DFT results

Crystal	System	Functional	Remark	Result
Cl on O's site in amorphous In-Zn oxide (In:Zn = 5:1)	at an O site originally bonded to Zn at 1.93 Å, In at 2.10 Å, In at 2.14 Å, Fermi level at the conduction band minimum, against ½Cl2 and ½O2	DFT-r2SCAN	a learned potential made the glass; not checked against measurements; one site in one model	defect formation energy E^f[X^q] for q = +1 0.25 eV
attack of aqueous F⁻, accompanied by NH4⁺, that breaks the Si–Si bond of the Si cluster model Si(SiH3)(OH)2-SiH3	3 further explicit waters, etchant at 1 mol/L, its parts already together, associative path	PBE0-D3(BJ)/SMD//B3LYP-D4	this method missed its lab check; the change with temperature is unreliable	lg(k/s⁻¹) per bond from Eyring theory at 80 °C and c(preassociated etchant) = 1 mol/L 4.4
gaseous BBr3(CO)	name: tribromo(carbonyl)boron	r²SCAN-D4//ωB97X-D3(BJ)	not checked against measurements	VIE 9.67 eV; IP_ad 9.66 eV; vertical electron affinity EA_v 0.78 eV; adiabatic electron affinity (EA_a) 1.93 eV; vertical photodetachment energy of the anion 3.07 eV
gadolinium and niobium co-doped ZrO2, monoclinic P21/c polymorph, 12.5% and 12.5% of cation sites respectively	stress-free, one quasi-random Zr24Gd4Nb4O64 cell	r²SCAN+rVV10	-	crystallographic density 6.186 g/cm^3; effective frequency of the polar phonons 329 cm^-1
gaseous InMe(Me-amd)	name: (N,N'-dimethylacetamidinato)(methyl)indium	binary-encounter-Bethe (BEB) theory on Hartree-Fock orbitals with an ωB97M-V threshold	not checked against measurements	electron-impact TICS at 8 eV 0.360 Å²; electron-impact TICS at 10 eV 1.03 Å²; electron-impact TICS at 12 eV 1.93 Å²; electron-impact TICS at 15 eV 3.72 Å²; electron-impact TICS at 20 eV 7.98 Å²; electron-impact TICS at 30 eV 14.3 Å²
aqueous conversion of [In(C3H7NO2)(OH)(H2O)4]²⁺ (octahedral, singlet, ligand bound by 1 carboxyl O, protonated at amine N) to [In(C3H7NO2)(OH)(H2O)3]²⁺ (octahedral, singlet, ligand bound by 2 carboxyl O, protonated at amine N)	balanced by liquid water; ligand, in any protonation state: β-alaninate	ωB97M-V/SMD//B3LYP-D4 with no outer waters	not checked against measurements	standard-state Gibbs free energy change (25 °C) 1.2 kJ mol⁻¹
one added water molecule (whole or as two hydroxyls) in amorphous In-Zn oxide (In:Zn = 1:1)	mean over sites beside voids, Fermi level at the conduction band minimum, against water vapour	DFT-HSE06	a learned potential made the glass; not checked against measurements, and a related check on crystals missed; without dispersion	formation energy (charge 0, as two hydroxyls) -0.89 eV; formation energy (charge 0, as a whole molecule) -0.22 eV
Si32P4O74 supercell representing PSG with Si/P = 8	reaction P-O + HF → P-F + H-O of one molecule with one P-O bond, at one 1.58 Å bond picked for a low transition state, with the attacked P bonded to 4 O, and the leaving O to 2 P at an angle of 132° to the bond	rev-vdW-DF2 on r²SCAN+rVV10 geometries	barely checked against measurements; the glass is a bond-switching model; other bonds change too; probably about 0.2 eV too low, to judge by coupled cluster on molecules; the highest of 3 saddles; the H passes by way of another atom; a higher saddle may lie on the way	E(TS) − E(free molecule) − E(empty glass) 0.52 eV
SiO2 on 4H-SiC(11-20)	added C atom (bonded to 1 C at 1.37 Å and 2 Si at 1.78 to 1.79 Å; 6.4 Å into the 4H-SiC from the interface) at interstitial C (charge 0; spin moment 2 μB; 6.4 Å into the 4H-SiC from the interface) in a stack	r²SCAN ΔSCF on HSE06 geometries	atoms' shifts narrowly missed their lab check; one small model of the interface; the mean of any spin-split line	C 1s binding energy shift with respect to the average in the interior of defect-free 4H-SiC -0.37 eV
a free-standing (101) film of 4 cation layers cut from rutile (P42/mnm) TiO2	bare	PBEsol on r²SCAN+rVV10 geometries	not checked against measurements; these methods wrongly put other TiO2 phases below rutile	formation energy from the bulk rutile polymorph (P42/mnm) 429.9 meV per cation
formation of the Ge(NH2)2⁺/Cl⁻ ion pair in electron collisions with free GeCl(NH2)2 molecules	-	B2GP-PLYP-D3(BJ)//ωB97X-D3(BJ)	not checked against measurements	thermochemical onset at 0 K 7.13 eV
an isolated pair of neutral I and Hf atoms	lowest electronic state found, the interaction energy over the bare nuclei's repulsion	scalar-relativistic r²SCAN	not checked against measurements; lacks spin-orbit coupling, which matters here	screening function Φ(R = 1.1 Å) 0.00392; screening function Φ(R = 1.2 Å) 0.00285; screening function Φ(R = 1.3 Å) 0.00208; screening function Φ(R = 1.4 Å) 0.00152; screening function Φ(R = 1.5 Å) 0.00109; screening function Φ(R = 1.6 Å) 0.000775
amorphous Al2O3 with 7.2 OH per nm², carrying the product of MoF6 → MoF5* + F* (with one of the surface's O pulled off it and onto the Mo in the product's settled form, so that the unit has no bond to the surface)	reaction MoOF5* + H2 → MoHOF4* + HF, 1.11 nm² cell	r²SCAN+rVV10	one patch of a glass that a learned potential made; the precursor's own reaction is doubtful; the slab has a lower form	dTS(H–F) of the bond formed in the reaction 1.15 angstrom; dTS(Mo–H) of the bond formed in the reaction 1.85 angstrom; interatomic H–H distance at the TS for a bond that breaks 0.99 angstrom; dTS(Mo–F) of the bond cleaved in the reaction 2.27 angstrom; lower bound on the imaginary frequency along the reaction coordinate at the transition state 515 cm^-1; zero-point energy correction to the transition-state energy relative to the separated reactants 0.12 eV
aqueous cleavage of the Ge-Ge bond of GeH3-GeH3 (a cluster model of germanium) by OH⁻	3 further explicit waters, etchant at 1 mol/L, direct path with no adduct	ωB97M-V/SMD//B3LYP-D4	this method missed its lab check	electronic energy of the reactant complex relative to the isolated reactants -19.0 kJ mol⁻¹; electronic energy of the first transition state relative to the separated reactants (Ge-O forms, Ge-Ge breaks and H transfer) 33.8 kJ/mol; electronic energy of the intermediate (bond cleaved, new group on the center) relative to the separated reactants 19.8 kJ mol⁻¹; ΔE_elec of the H-transfer transition state TS2 vs. separated reactants 62.5 kJ mol⁻¹; electronic energy of the post-reactive complex measured from the reactants at infinite separation -9.0 kJ mol⁻¹
dissociative electron attachment to gas-phase MoO2Cl(NH2) producing MoO2Cl⁻ and NH2	-	PBE0-D3(BJ)//ωB97X-D3(BJ)	not checked against measurements; a ground state's spin is unsure	thermochemical onset at 0 K 1.41 eV
wurtzite-structure AlN containing 16.7 at.% calcium and 16.7 at.% titanium relative to total cations	(0001) film at +1% biaxial strain, one quasi-random Al32Ca8Ti8N48 cell	DFT-r2SCAN	not checked against measurements	open-circuit longitudinal sound velocity along the c axis 8.67 km s⁻¹